Simulation summary

With B3LYP-D4/C-PCM with no outer waters, we obtain for [Ga(C2H3O2)3(H2O)3]⁰(aq) (octahedral, singlet, ligand bound by 3 carboxyl O; ligand, in any protonation state: acetate) a shortest distance from Ga to a coordinated carboxyl O atom of 1.967 Å, a maximum Ga–O(carboxyl) bond distance of 1.978 Å, a shortest Ga–O_w bond distance of 2.028 Å and a longest Ga–O(H2O) bond of 2.037 Å. With r2SCAN+rVV10, we obtain for the reaction Zr(OCH3)* + F* + CH3OH(g) → Zr(OCH3)2* + HF(g) at a top Zr atom (originally bonded to 6 F; already out on the surface, 6.4 Å from its lattice site) on surface-fluorinated monoclinic ZrO2(-111) (F coverage: 18.0 atoms/nm²) (for a reconstructed variant of the surface, lateral cell area 1.33 nm²) (remark: not checked against measurements; includes a rearrangement of the surface; the surface has many rebuilt forms, and lower ones may exist; the surface is metastable, as it has a lower form) a reaction energy of the ligand's uptake of -0.02 eV. Calculations on one impact of a neutral 25 eV H atom on p(2×2)-reconstructed Si(100) (initially bare, buckled dimers) after an uptake of 13.5 F atoms nm⁻² (normal incidence aimed 0.72 Å from F and 1.81 Å from Si, these being 1.0 Å above and 0.2 Å below the top respectively, slab at 0 K, at F_max on the projectile) with PBEsol on r2SCAN geometries (remark: not checked against measurements; one trajectory, not a mean) yield a relative potential energy (reference: substrate at rest, projectile far from the surface) of 14.63 eV. With r2SCAN+rVV10 on rev-vdW-DF2 geometries, we obtain for an ordered monolayer of the carboxylic acid C7HF5O2 (R-COOH → RCOO* + ½ H2, R = pentafluorophenyl) on adsorbate-free Ta(110) surface (remark: not checked against measurements; a small difference, which magnifies errors; at one density or more, a carboxylate has bent over, and binds through its carbon too) a reaction energy ΔE_r per molecule inserted into the monolayer (from 3.26 to 3.72 molecules/nm², negative if downhill) of -2.3 eV and a reaction energy ΔE_r per molecule inserted into the monolayer (from 3.72 to 4.35 molecules/nm², negative if downhill) of -4.0 eV. Calculations on HfO2 + 6.25 at.% Sn (cation basis), orthorhombic Pbca, antipolar (coherent with the (001) plane of the polar phase at +2% biaxial strain, in its own most stable orientation, one SQS supercell (Hf30Sn2O64)) with PBEsol (remark: not checked against measurements) yield a minimum pseudocubic lattice parameter of 4.914 Å, an intermediate axis length of the pseudocubic unit cell of 5.117 Å and a longest pseudocubic axis of 5.339 Å. Calculations on the Si–Cd complex (Si_In–Cd_In) in zinc-blende indium(III) phosphide (Cs geometry, charge q = 0) with RPBE at r2SCAN's lattice (remark: further local modes may be missing) yield an average distance between the defect Si and its 4 neighbouring P atoms in a supercell of 64 lattice sites sampled at a single k-point of 2.307 Å. Calculations on the reaction Ru(EtCp)2* → Ru(EtCp)* + (EtCp)* on Ru(0001) precovered with 3.8 CO per nm² (periodic surface cell of 1.59 square nanometres) with RPBE//rev-vdW-DF2 (remark: the clean surface's value is doubtful; the saddle is mainly another motion than the bond's breaking) yield a coverage-induced shift of the transition-state energy from its clean-surface value, both relative to the gas phase of -0.41 eV. With r2SCAN ΔSCF on HSE06 geometries, we obtain for an O atom (bonded to 3 Al at 1.78 to 2.05 Å; 2.3 Å from the defect's centre; 3.4 Å into the amorphous Al2O3 from the interface at the Ga face (0001) of Al0.25Ga0.75N) at an O vacancy (charge 0; 2.7 Å into the amorphous Al2O3 from the interface at the Ga face (0001) of Al0.25Ga0.75N) in a stack of Al2O3/Al0.25Ga0.75N(0001) stack (remark: atoms' shifts narrowly missed their lab check; one small model of the interface; the glass has partly ordered; atoms move off their sites) a ΔE_B(O 1s) relative to the same atom in the defect-free system of 0.10 eV. With r²SCAN, we obtain for the Sr–S complex (Sr_Hf–S_O) in monoclinic hafnium dioxide (q = +2, 3-coordinate O site, point group C1) a ⟨d(S–O)⟩ over 2 O neighbors of the defect S of 1.653 Å and a net μ_spin of 0 μB. With r²SCAN, we obtain for the Zr–N complex (Zr_Ga–N_O) in beta-gallia (lowest formation energy configuration for each q) (remark: the pair may not be bound; not checked against measurements) a relaxation volume in charge state +2 with the Fermi level at the valence band maximum of 10.7 Å^3, a relaxation volume for q = +2, E_F at the CBM of 25.2 Å^3, a sensitivity of the defect formation energy to biaxial tensile strain in the (001) plane, charge state +2, electron chemical potential at the VBM of -341 meV/% and a formation energy strain slope, uniaxial tension ∥ [100], q = +2, E_F − E_VBM = 0 of -123 meV/%. With LAK on r2SCAN geometries, we obtain for an O atom (bonded to 1 Ga and 3 Zn; 2.69 Å from the defect) at an O vacancy (charge +2; the missing O was bonded to 1 Ga and 2 Zn; nearest metals Ga at 2.4 Å, Zn at 2.7 Å, Zn at 2.7 Å, Zn at 2.7 Å and Zn at 2.8 Å) in non-crystalline Ga-Zn oxide of metal composition Ga:Zn = 1:5 (remark: such values missed their lab check; a learned potential made the glass) a ¹⁷O quadrupole coupling C_Q (eQV_zz/h) of -2.34 MHz. Calculations on the N–Mg complex (N_O–Mg_Ti) in anatase titania (I4_1/amd, #141) (charge 0, spin 1/2, about Cs symmetry, nucleus: O with 1 N at 1.36 Å and 3 Ti at 2.06 to 2.60 Å, 1.36 Å from the atom with the most spin) with HSE06 yield a spin-up minus spin-down p occupation in the atom's PAW sphere of 0.243 electrons.